Computed values

monoclinic Rb2KInI4 (P2/m) by r²SCAN → energy of formation -1.53 eV per atom
rhombohedral ordered AlAs0.6Sb0.4 (R3m) by HSE06 → computed smallest direct gap 1.344 eV, hole mass (harmonic mean over directions) 0.246 m_e
Sn2Si3Ge3 (Pm) by GFN1-xTB (tight binding) → bulk modulus 74 GPa
tetragonal CuAuSn (I4mm) by HSE06 → density of states within about 0.2 eV of the Fermi level 0.241 states/eV per atom, shear modulus (Hill average) 19.72 GPa, Young's modulus (Hill average) 55.30 GPa, elastic constant C11 91.94 GPa, elastic constant C12 86.48 GPa, elastic constant C13 75.93 GPa
LiInMn2Sn2 (Imma) by HSE12s (remark: doubtful) → spin polarisation near the Fermi level 8.22 %
tetragonal Li3BiS4 (I-42m) by PBEsol → computed band gap 1.02 eV
trigonal ordered Ga0.25Al0.75As0.5Sb0.5 (P3m1) by HISS+SOC → computed smallest direct gap 0.520 eV, hole mass (harmonic mean over directions) 0.208 m_e
tetragonal ordered AgI0.75Br0.25 (I-42m) by GFN1-xTB (tight binding) → elastic Debye temperature 129.6 K